Calculated properties

PtNi2Cu3 [Cm, monoclinic], Pt_Cu[0] defect (site 3 of 3), simulation box of 36 atoms by r2SCAN (remark: doubtful: the cells may be in different spin or electronic states, so their differences needn't come from the stated change) -> density of states N(E) averaged over approximately EF ± 0.4 eV 0.785 states/eV per atom, total magnetization of the cell 7.45 μ_B
Cu3Ag3Al2 [Pmm2, orthorhombic] by HSE06 -> density of states N(E) averaged over approximately EF ± 0.4 eV 0.244 states/eV per atom
SrNi2Al9 [P6/mmm, hexagonal], Pd_Ni defect, 1/12 substitution by BEEF-vdW -> density of states N(E) averaged over approximately EF ± 0.4 eV 0.354 states/eV per atom
Mg2Si(1 0 0) [P4/nmm, tetragonal], slab thickness = 4.1 Å by MACE-MPA-0 (machine-learned potential) -> surface energy per unit area 0.65 J/m^2
HfRhGe [P-62m, hexagonal] by r2SCAN+SOC -> density of states N(E) averaged over approximately EF ± 0.2 eV 0.568 states/eV per atom
Pt2CuAl [P4/mmm, tetragonal] by LDA -> density of states N(E) averaged over approximately EF ± 0.4 eV 0.215 states/eV per atom
CaMgAg4 [F-43m, cubic], Au_Mg defect, 1/4 substitution by LDA (VWN) -> density of states N(E) averaged over approximately EF ± 0.4 eV 0.464 states/eV per atom
Cs2KRhF6 [Fm-3m], (110) surface, 6.4 Å film by HSE06 -> calculated Eg (direct) 4.389 eV
L12 VCo3, Au_Co defect, 1/24 substitution by rev-vdW-DF2 -> density of states N(E) averaged over approximately EF ± 0.4 eV 0.999 states/eV per atom
NaBGeO4 [I-4, tetragonal], Zn_Na defect, 1/8 substitution by r2SCAN -> lattice parameter a 4.794 Å, cell parameter along the c axis 6.919 Å, mean dopant–neighbour distance over the 4 closest atoms 2.137 Å, ΔV_atom/V_atom -0.279 %
Ba3ZnN2O [P4/mmm, tetragonal] by M08-SO -> calculated maximum bandgap in the neighbourhood of the Fermi energy 3.101 eV, calculated HOMO-LUMO gap 3.101 eV
ordered MgIn0.8Ga0.2 [P4/mmm, tetragonal], Pb_In defect (site 2 of 2), 1/16 substitution by r2SCAN+rVV10+SOC (remark: doubtful: it includes the strain energy of another functional's geometry) -> ΔE_sub 0.19 eV
CaLa2Zn(1 1 0) [P4mm, tetragonal], slab thickness = 5.2 Å by HSE06 -> calculated bandgap energy 0.00 eV
Hf5Ge3N [P63/mcm] by HSE12 -> density of states N(E) averaged over approximately EF ± 0.4 eV 0.269 states/eV per atom
MgC2 [P4_2/mnm, tetragonal], Pb_Mg defect, 1/16 substitution by HSE06 -> ΔE_sub 4.11 eV
La6GeSe5 [C2/m, monoclinic] by SOGGA (remark: doubtful: it includes the strain energy of another functional's geometry) -> formation enthalpy -1.82 eV atom⁻¹